Simulation summary

According to MACE-MPA-0 (machine-learned potential), ordered Ba<sub>0.5</sub>Sr<sub>0.5</sub>Hf<sub>0.5</sub>Ti<sub>0.5</sub>O<sub>3</sub> (F-43m) has a softest optical mode frequency at q = 0 (negative if unstable) of -45.19 cm-1.

According to MACE-MPA-0 (machine-learned potential), Pb<sub>2</sub>SnNbO<sub>6</sub> (P4/mmm) has a softest optical mode frequency at q = 0 (negative if unstable) of -97.30 cm-1.